Computed values

## BaInGa (space group C2/m)
r²SCAN, from the optical spectrum results
Drude plasma frequency: 2.22 eV

## TlSb (space group Pm-3m)
r²SCAN+rVV10, from the optical spectrum results
Drude plasma frequency: 8.74 eV

## NaHg (space group I4/mmm), wavelength: 800, thickness: 10
PBEsol, from the optical spectrum results
Drude plasma frequency: 6.04 eV

## Hg3AsF6 (space group Immm)
r²SCAN, from the optical spectrum results
Drude plasma frequency: 3.61 eV

## Sc2SF2 (space group P-3m1), wavelength: 633, thickness: 10
PBEsol, from the optical spectrum results
Drude plasma frequency: 2.80 eV

## ZrBrCl2 (space group Cmcm)
r²SCAN, from the optical spectrum results
Drude plasma frequency: 2.60 eV

## LuMgPd2 (space group Fm-3m), wavelength: 633, thickness: 10
PBEsol, from the optical spectrum results
Drude plasma frequency: 6.78 eV

## Ba2Sr2Tl (space group I4/mmm)
r²SCAN, from the optical spectrum results
Drude plasma frequency: 2.34 eV

## Lu2RhIr (space group Fm-3m), wavelength: 633, thickness: 10
r²SCAN, from the optical spectrum results
Drude plasma frequency: 4.17 eV

## La3Bi3Te2 (space group I4/mmm), wavelength: 633, thickness: 10
r²SCAN, from the optical spectrum results
Drude plasma frequency: 4.25 eV

## VMo2SiC (space group Cmcm)
r²SCAN, from the optical spectrum results
Drude plasma frequency: 4.07 eV

## KBaBi2O6 (space group Fm-3m)
r²SCAN, from the optical spectrum results
Drude plasma frequency: 3.98 eV

## Na2Li3Hg2Bi5 (space group I4mm)
r²SCAN+rVV10, from the optical spectrum results
Drude plasma frequency: 6.92 eV

## Ta3Al5C2 (space group P-3m1)
r²SCAN, from the optical spectrum results
Drude plasma frequency: 4.27 eV

## Ca2GeAsN2 (space group P4mm), wavelength: 633, thickness: 20
r²SCAN, from the optical spectrum results
Drude plasma frequency: 4.95 eV

## SrZn2 (space group P63/mmc)
r²SCAN, from the optical spectrum results
Drude plasma frequency: 4.05 eV